{"compound": "glassy Ga20Ge44Se36", "method": "r²SCAN+rVV10", "remark": "a learned potential made the glass; this method failed its lab check; its conductivities tend to be low", "Allen-Feldman thermal conductivity at 600 K [W/(m K)]": 0.276}
{"compound": "glassy As35Se5Te60", "method": "r²SCAN+rVV10", "remark": "a learned potential made the glass; this method failed its lab check; its conductivities tend to be low", "Allen-Feldman thermal conductivity at 600 K [W/(m K)]": 0.133}
{"compound": "amorphous Bi39Al21W10Te30 oxide", "method": "r²SCAN+rVV10", "remark": "a learned potential made the glass; this method failed its lab check; its conductivities tend to be low", "Allen-Feldman thermal conductivity at 100 K [W/(m K)]": 0.269, "Allen-Feldman thermal conductivity at 150 K [W/(m K)]": 0.348, "Allen-Feldman thermal conductivity at 200 K [W/(m K)]": 0.402, "Allen-Feldman thermal conductivity at 250 K [W/(m K)]": 0.442, "Allen-Feldman thermal conductivity at 400 K [W/(m K)]": 0.506, "Allen-Feldman thermal conductivity at 500 K [W/(m K)]": 0.526}
{"compound": "glassy carbon-hydrogen (70 at.% C and 30 at.% H, density 2.675 g/cm³)", "method": "r²SCAN+rVV10", "remark": "a learned potential made the glass; the glass is under strong stress; this method failed its lab check; its conductivities tend to be low", "Allen-Feldman thermal conductivity at 600 K [W/(m K)]": 3.21}
{"compound": "glassy Ge49S37Se14", "method": "r²SCAN+rVV10", "remark": "a learned potential made the glass; this method failed its lab check; its conductivities tend to be low", "Allen-Feldman thermal conductivity at 100 K [W/(m K)]": 0.197, "Allen-Feldman thermal conductivity at 150 K [W/(m K)]": 0.218, "Allen-Feldman thermal conductivity at 200 K [W/(m K)]": 0.227, "Allen-Feldman thermal conductivity at 250 K [W/(m K)]": 0.232, "Allen-Feldman thermal conductivity at 400 K [W/(m K)]": 0.238, "Allen-Feldman thermal conductivity at 500 K [W/(m K)]": 0.239}
{"compound": "glassy Nb0.58Si0.42O2.29", "method": "r²SCAN+rVV10", "remark": "a learned potential made the glass; the cells have voids; this method failed its lab check; its conductivities tend to be low", "Allen-Feldman thermal conductivity at 600 K [W/(m K)]": 0.828}
{"compound": "glassy Si0.52La0.35Al0.13O1.76", "method": "r²SCAN+rVV10", "remark": "a learned potential made the glass; this method failed its lab check; its conductivities tend to be low", "Allen-Feldman thermal conductivity at 600 K [W/(m K)]": 0.779}
{"compound": "amorphous Al56Zr39Ta5 oxide", "method": "r²SCAN+rVV10", "remark": "a learned potential made the glass; this method failed its lab check; its conductivities tend to be low", "Allen-Feldman thermal conductivity at 100 K [W/(m K)]": 0.462, "Allen-Feldman thermal conductivity at 150 K [W/(m K)]": 0.694, "Allen-Feldman thermal conductivity at 200 K [W/(m K)]": 0.872, "Allen-Feldman thermal conductivity at 250 K [W/(m K)]": 1.00, "Allen-Feldman thermal conductivity at 400 K [W/(m K)]": 1.22, "Allen-Feldman thermal conductivity at 500 K [W/(m K)]": 1.29}
{"compound": "glassy Ge9In7S12Te72", "method": "r²SCAN+rVV10", "remark": "a learned potential made the glass; this method failed its lab check; its conductivities tend to be low", "Allen-Feldman thermal conductivity at 600 K [W/(m K)]": 0.132}
{"compound": "glassy Si–C–H (13 at.% Si, 76 at.% C and 11 at.% H, density 2.265 g/cm³)", "method": "r²SCAN+rVV10", "remark": "a learned potential made the glass; this method failed its lab check; its conductivities tend to be low", "Allen-Feldman thermal conductivity at 100 K [W/(m K)]": 0.387, "Allen-Feldman thermal conductivity at 150 K [W/(m K)]": 0.638, "Allen-Feldman thermal conductivity at 200 K [W/(m K)]": 0.852, "Allen-Feldman thermal conductivity at 250 K [W/(m K)]": 1.02, "Allen-Feldman thermal conductivity at 400 K [W/(m K)]": 1.35, "Allen-Feldman thermal conductivity at 500 K [W/(m K)]": 1.47}
{"compound": "amorphous Hf52Sr39Y9 oxynitride with 7% N", "method": "r²SCAN+rVV10", "remark": "a learned potential made the glass; this method failed its lab check; its conductivities tend to be low", "Allen-Feldman thermal conductivity at 100 K [W/(m K)]": 0.386, "Allen-Feldman thermal conductivity at 150 K [W/(m K)]": 0.505, "Allen-Feldman thermal conductivity at 200 K [W/(m K)]": 0.589, "Allen-Feldman thermal conductivity at 250 K [W/(m K)]": 0.648, "Allen-Feldman thermal conductivity at 400 K [W/(m K)]": 0.736, "Allen-Feldman thermal conductivity at 500 K [W/(m K)]": 0.763}
{"compound": "glassy Si0.56Al0.3P0.14O1.92", "method": "r²SCAN+rVV10", "remark": "a learned potential made the glass; this method failed its lab check; its conductivities tend to be low", "Allen-Feldman thermal conductivity at 100 K [W/(m K)]": 0.450, "Allen-Feldman thermal conductivity at 150 K [W/(m K)]": 0.623, "Allen-Feldman thermal conductivity at 200 K [W/(m K)]": 0.744, "Allen-Feldman thermal conductivity at 250 K [W/(m K)]": 0.832, "Allen-Feldman thermal conductivity at 400 K [W/(m K)]": 0.990, "Allen-Feldman thermal conductivity at 500 K [W/(m K)]": 1.05}
{"compound": "amorphous Si45N39C16 at 2.666 g/cm³", "method": "r²SCAN+rVV10", "remark": "a learned potential made the glass; this method failed its lab check; its conductivities tend to be low", "Allen-Feldman thermal conductivity at 100 K [W/(m K)]": 0.485, "Allen-Feldman thermal conductivity at 150 K [W/(m K)]": 0.777, "Allen-Feldman thermal conductivity at 200 K [W/(m K)]": 0.998, "Allen-Feldman thermal conductivity at 250 K [W/(m K)]": 1.16, "Allen-Feldman thermal conductivity at 400 K [W/(m K)]": 1.43, "Allen-Feldman thermal conductivity at 500 K [W/(m K)]": 1.52}
{"compound": "glassy Sn0.49In0.34Mg0.17O1.66", "method": "r²SCAN+rVV10", "remark": "a learned potential made the glass; this method failed its lab check; its conductivities tend to be low", "Allen-Feldman thermal conductivity at 100 K [W/(m K)]": 0.415, "Allen-Feldman thermal conductivity at 150 K [W/(m K)]": 0.558, "Allen-Feldman thermal conductivity at 200 K [W/(m K)]": 0.659, "Allen-Feldman thermal conductivity at 250 K [W/(m K)]": 0.730, "Allen-Feldman thermal conductivity at 400 K [W/(m K)]": 0.840, "Allen-Feldman thermal conductivity at 500 K [W/(m K)]": 0.873}
{"compound": "glassy Si–B–N–H (15 at.% Si, 22 at.% B, 31 at.% N and 32 at.% H, density 1.967 g/cm³)", "method": "r²SCAN+rVV10", "remark": "a learned potential made the glass; this method failed its lab check; its conductivities tend to be low", "Allen-Feldman thermal conductivity at 600 K [W/(m K)]": 1.00}
{"compound": "glassy As5Se67Te28", "method": "r²SCAN+rVV10", "remark": "a learned potential made the glass; this method failed its lab check; its conductivities tend to be low", "Allen-Feldman thermal conductivity at 600 K [W/(m K)]": 0.136}
{"compound": "glassy As44Ge20Se36", "method": "r²SCAN+rVV10", "remark": "a learned potential made the glass; this method failed its lab check; its conductivities tend to be low", "Allen-Feldman thermal conductivity at 600 K [W/(m K)]": 0.159}
{"compound": "amorphous Ge2Sb2Se4Te", "method": "r²SCAN+rVV10", "remark": "a learned potential made the glass; this method failed its lab check; its conductivities tend to be low", "Allen-Feldman thermal conductivity at 600 K [W/(m K)]": 0.146}
{"compound": "amorphous Ge25Ga19Se46Te10", "method": "r²SCAN+rVV10", "remark": "a learned potential made the glass; this method failed its lab check; its conductivities tend to be low", "Allen-Feldman thermal conductivity at 100 K [W/(m K)]": 0.171, "Allen-Feldman thermal conductivity at 150 K [W/(m K)]": 0.184, "Allen-Feldman thermal conductivity at 200 K [W/(m K)]": 0.190, "Allen-Feldman thermal conductivity at 250 K [W/(m K)]": 0.193, "Allen-Feldman thermal conductivity at 400 K [W/(m K)]": 0.196, "Allen-Feldman thermal conductivity at 500 K [W/(m K)]": 0.197}
{"compound": "glassy Al0.46Ba0.38Hf0.16O1.39", "method": "r²SCAN+rVV10", "remark": "a learned potential made the glass; this method failed its lab check; its conductivities tend to be low", "Allen-Feldman thermal conductivity at 600 K [W/(m K)]": 0.658}
{"compound": "glassy O0.6Bi0.4", "method": "r²SCAN+rVV10", "remark": "a learned potential made the glass; this method failed its lab check; its conductivities tend to be low", "Allen-Feldman thermal conductivity at 100 K [W/(m K)]": 0.255, "Allen-Feldman thermal conductivity at 150 K [W/(m K)]": 0.335, "Allen-Feldman thermal conductivity at 200 K [W/(m K)]": 0.392, "Allen-Feldman thermal conductivity at 250 K [W/(m K)]": 0.430, "Allen-Feldman thermal conductivity at 400 K [W/(m K)]": 0.487, "Allen-Feldman thermal conductivity at 500 K [W/(m K)]": 0.504}
{"compound": "glassy Hf0.4Y0.28Ta0.27La0.05O1.97", "method": "r²SCAN+rVV10", "remark": "a learned potential made the glass; this method failed its lab check; its conductivities tend to be low", "Allen-Feldman thermal conductivity at 100 K [W/(m K)]": 0.413, "Allen-Feldman thermal conductivity at 150 K [W/(m K)]": 0.564, "Allen-Feldman thermal conductivity at 200 K [W/(m K)]": 0.676, "Allen-Feldman thermal conductivity at 250 K [W/(m K)]": 0.755, "Allen-Feldman thermal conductivity at 400 K [W/(m K)]": 0.883, "Allen-Feldman thermal conductivity at 500 K [W/(m K)]": 0.922}
{"compound": "glassy ZrHfBaOxNy (Zr:Hf:Ba = 54:38:8, O:N = 50:50)", "method": "r²SCAN+rVV10", "remark": "a learned potential made the glass; this method failed its lab check; its conductivities tend to be low", "Allen-Feldman thermal conductivity at 600 K [W/(m K)]": 0.935}
{"compound": "glassy Ge28S43Se7Te22", "method": "r²SCAN+rVV10", "remark": "a learned potential made the glass; this method failed its lab check; its conductivities tend to be low", "Allen-Feldman thermal conductivity at 100 K [W/(m K)]": 0.127, "Allen-Feldman thermal conductivity at 150 K [W/(m K)]": 0.138, "Allen-Feldman thermal conductivity at 200 K [W/(m K)]": 0.144, "Allen-Feldman thermal conductivity at 250 K [W/(m K)]": 0.148, "Allen-Feldman thermal conductivity at 400 K [W/(m K)]": 0.152, "Allen-Feldman thermal conductivity at 500 K [W/(m K)]": 0.153}